r2SCAN+rVV10//rev-vdW-DF2 predicts that the surface reaction CH3CH(CH3)OH_ads → CH3CH(CH3)O_ads + H_ads on Ru(0001) with 5.9 × 10¹⁴ cm⁻² of preadsorbed Cl (surface cell area 1.02 nm²) (remark: the same calculation in rev-vdW-DF2 missed its lab check on clean surfaces' barriers; any barrier to entering the layer is left out) has an E_TS − E(gas-phase reactant) of -0.08 eV.
RPBE//rev-vdW-DF2 gives the elementary step AlH3(N(CH3)3)(ads) → AlH2(N(CH3)3)(ads) + H(ads) on Ir(111) bearing a Cl precoverage of 6.8 nm⁻² (surface cell area 1.03 nm²) (remark: the saddle has no imaginary mode on a rigid slab) an E_TS − E(gas-phase reactant) of -3.18 eV.
RPBE//rev-vdW-DF2 gives the conversion of surface-bound HCHO to surface-bound CH2 and one O adatom on Mo(110) with acac preadsorbed at an areal density of 2.3 nm⁻² (1.75 nm² cell, acac: acetylacetonate) (remark: the layer has a lower arrangement that the search missed; any barrier to entering the layer is left out) an E_TS − E(gas-phase reactant) of -0.22 eV.